Computed values

r2SCAN+rVV10 run on BuSH adsorbed on Si(111), with one H on each top Si atom, non-dissociative adsorption, θ = 0.87 nm⁻² finished: closest-contact distance between adsorbate H and surface H atoms not bonded to each other = 2.34 Å